DFT results

r²SCAN+rVV10 run on MgCd₂Se₃ (Imm2) finished: maximum directional lattice thermal conductivity at 300 K from the Boltzmann transport equation with r2SCAN = 5.72 W/mK
r²SCAN run on K2Ti2O5 (C2/m) finished: volume per atom = 15.6 Å^3/atom
r²SCAN run on rock salt SrPo finished: magnetization M = 0.00 μB per atom
DD-RSH-CAM run on GdFeO3-type ErAlO₃ (remark: 4f levels left out) finished: calculated VBM–CBM gap = 9.22 eV
Boltzmann equation in r²SCAN run on FeSi2 (Cmce) finished: fraction of the phonon thermal conductivity carried by interband tunneling at 300 K (r2SCAN BTE) = 2.73 %, κ_L,max/κ_L,min at 300 K (r2SCAN, BTE) = 1.02, lowest principal lattice thermal conductivity at 300 K from the phonon Boltzmann equation with r2SCAN force constants = 26.58 W/mK, mean ratio of phonon line width to phonon frequency at 300 K (DFT-BTE, r2SCAN) = 0.32 %, average lattice thermal conductivity at 300 K from the Boltzmann transport equation with r2SCAN = 26.91 W/mK, direction-averaged κ_L (r2SCAN, 300 K, 50 nm grains) = 13.2 W/mK [lab value: thermal conductivity = 11.7 W/(m K) (298 K)]
Boltzmann equation in r²SCAN run on Sc₆NpO₁₂ (R-3) (remark: without scattering by spins) finished: κ_L,max/κ_L,min at 300 K (r2SCAN, BTE) = 1.21, lowest principal lattice thermal conductivity at 300 K from the phonon Boltzmann equation with r2SCAN force constants = 5.99 W/mK, average lattice thermal conductivity at 300 K from the Boltzmann transport equation with r2SCAN = 6.41 W/mK, direction-averaged κ_L (r2SCAN, 300 K, 50 nm grains) = 3.6 W/mK
r²SCAN run on Mn2FeAl3 (P4/mmm) finished: average interband ε_2 from 800 to 2500 nm = 36.7, mean absorption cross section per unit volume of a small sphere in water at wavelengths from 700 to 1350 nm = 5.0 μm² per μm³, mean absorption cross section per unit volume of a small sphere in water at wavelengths from 400 to 700 nm = 17.9 μm² per μm³
r²SCAN run on Al2Si2O7 (C2/m) finished: ΔH_f = -3.08 eV atom⁻¹ [lab value: Al2Si2O7 (phase not stated): formation enthalpy = -767.5 kcal/mol (298 K)]
r²SCAN+rVV10 run on Ge₄Se₃S (Pmn2₁) finished: volume per atom = 22.3 Å^3/atom
isotropic Eliashberg theory in r²SCAN run on CaRuB (P4/nmm) finished: isotropic Migdal–Eliashberg critical temperature = 0.2 K
isotropic Eliashberg theory in r²SCAN run on hcp Cd, spin-orbit: if heavy finished: isotropic Migdal–Eliashberg critical temperature = 2.3 K [lab value: superconducting temperature = 0.52 K (bulk)]
Boltzmann equation in r²SCAN+U run on Mg₂Ti₃O₈ (P6₃mc) finished: coherence fraction κ_C/κ_L at 300 K (r2SCAN+U, BTE) = 18.86 %, mode-averaged phonon linewidth normalized by frequency at 300 K in r2SCAN with a Hubbard U correction = 5.1 %, orientation-averaged phonon thermal conductivity at T = 300 K from r²SCAN+U Boltzmann transport calculations = 5.00 W/mK